First-principles data

| formula | case | theory | remark | harmonic wavenumber (intensity-weighted mean) [cm-1] | harmonic wavenumber with D in place of H [cm-1] |
|---|---|---|---|---|---|
| α-cristobalite SiO2(101) surface with 4.9 single silanol groups per nm² | band of the rock of CH3 bonded to N (mixed with the antisymmetric N-C stretch of CH3 bonded to N; the 2nd highest in wavenumber of 3 such; 8 modes per cell) at the reacting site before the step O-Mo(NMe2)3* → O-MoH(NMe2)2* + MeN=CH2 (earlier: Mo(NMe2)4 binds at O-H and loses NMe2 as HNMe2), cell area 1.6 nm² | r²SCAN+rVV10 | such values missed their lab check in r2SCAN+rVV10 | 1063 | 833 |